crystal & symmetry & method & ΔE$_{mix}$ vs. P$\bar{4}$m2 Hf$_{2}$Fe$_{2}$IrRhAl$_{2}$ and P$\bar{4}$m2 Hf$_{2}$Fe$_{2}$IrRhIn$_{2}$ [meV atom⁻¹] \\
\hline
InAlRhIrFe$_{2}$Hf$_{2}$ & I2$_{1}$2$_{1}$2$_{1}$ & HSE12 & 4.446 \\